Simulation summary

We ran r²SCAN with half a core hole on an O atom (of a hydroxyl; neighbours In at 2.20 Å (which has 6 O), In at 2.22 Å (6 O), In at 2.22 Å (6 O); H at 0.982 Å; 0.98 Å from the defect) at interstitial H (charge +1; as a hydroxyl; nearest metals Zn at 2.4 Å, Zn at 2.4 Å, In at 2.7 Å, In at 2.7 Å and In at 2.7 Å) in amorphous InGaZnO4 of low density (5.24 g/cm³) (1 eV broadening, energy scale calibrated to ZnO's measured peak) (remark: such values missed their lab check; a learned potential made the glass) and found that its O K-edge XANES onset energy at σ = 0.25 Mb is 533.39 eV, its E_centroid (O K-edge XAS, 528–548 eV) is 540.15 eV, its energy position of peak 1 of 2 in the O K-edge X-ray absorption near-edge structure is 535.8 eV and its O K-edge absorption peak energy (2nd of 2 peaks) is 540.5 eV.